First-principles data

zirconium tetrachloride (P2/c, monoclinic) by RPBE//rev-vdW-DF2 (remark: not checked against measurements; has imaginary modes) => formation energy -1.8 eV per atom; vs lab value: formation enthalpy = -230 kcal/mol, or -1.99 eV/atom (298 K)
Ru2Si (Pnma, orthorhombic), free-standing (001) nanofilm (thickness 0.62 nm), slab of 10 atomic planes cleaved to leave Si 0.24 Å above the underlying Ru plane on each face, conduction along [010] at 300 K by PBEsol on rescaled r2SCAN geometries (remark: not checked against measurements) => ballistic conductance per width (Fermi level shifted by -0.2 eV) 5.82 G₀/nm, ballistic conductance per width (Fermi level shifted by -0.1 eV) 4.84 G₀/nm, ballistic conductance per width (Fermi level shifted by +0.1 eV) 6.28 G₀/nm, ballistic conductance per width (Fermi level shifted by +0.2 eV) 6.72 G₀/nm